With hybrid DFT (HSE06), we obtain for a B-on-N antisite (BN) in c-boron nitride (charge -1, spin 1/2, about C3v symmetry, nucleus: B with 3 N at 1.57 to 1.59 Å and 1 B at 1.60 Å, 1.6 Å from the atom with the most spin, mean of 3 alike) (remark: in a test radical the isotropic part was over 25% off the all-electron value) a boron-11 hyperfine tensor eigenvalue closest to zero of 1.70 MHz, a boron-11 HFC principal value (second largest in magnitude) of 1.87 MHz, a largest-magnitude principal value of the ¹¹B hyperfine tensor of 13.9 MHz and a core spin-polarisation contribution to the ¹¹B Fermi contact term of -1.40 MHz.